Simulation summary

* 4H-SiC [P63mc], Fe on C's site, 4H polytype, quasi-cubic (k) C site, neutral, Fe relaxed off the site, like an interstitial beside a vacancy, 1e20 defects/cm³, averaged over directions: PBEsol (partly with r²SCAN force constants) + T-matrix and Boltzmann transport (remark: the same calculation in r2SCAN missed its lab check; from a small supercell, whose images affect the defect strongly) relative reduction in κph (300 K) 67 %, defect contribution to the thermal resistivity at 300 K 4.8 m K/kW